Calculated properties

With WC, we obtain for AgLi<sub>2</sub>AsSeS<sub>3</sub> [No. 8] (remark: doubtful: it includes the strain energy of another functional's geometry) an excess enthalpy over a mechanical mixture of I-42m Li<sub>2</sub>AgAsS<sub>4</sub> and I-42m Li<sub>2</sub>AgAsSe<sub>4</sub> of 0.534 meV/atom.